Computed values

an O vacancy near the interface of HfO2/SiO2 on Si(001) (model 2), 1.0 Å into the amorphous SiO2 from interface 3, the second interface of SiO2 with HfO2, at a site bonded to 2 Si; r²SCAN (remark: one site in one model; one charge is only metastable; the same calculation in HSE06 missed its lab check); energy of the +1/0 charge transition level above the valence-band maximum of silicon: -0.87 eV
regular Si-Si bond with added OH near the interface of nitrided SiO2 on Si(001), 1.2 angstroms inside the silicon from interface 1; HISS (remark: one site in one model; one charge is only metastable; a lower structure may be missing; its rebonding leaves an atom further out short of a bond; the defect moves or rebonds away from this site; the same calculation in HSE06 missed its lab check); energy of the +1/0 charge transition level above the valence-band maximum of silicon: 1.59 eV
B occupying a lattice site of Si with additional H near the interface between a film of HfO2 and its Si(001) substrate, 3.1 Å deep in Si, interface 1, top HfO2/Si(001) interface; HSE06 (remark: one site in one model; one charge is only metastable; the passivant doesn't stay bonded at the defect; its depth differs with its charge; this method missed its lab check); energy of the 0/-1 charge transition level above the valence-band maximum of silicon: 1.64 eV; energy of the 0/-2 charge transition level above the valence-band maximum of silicon: 1.57 eV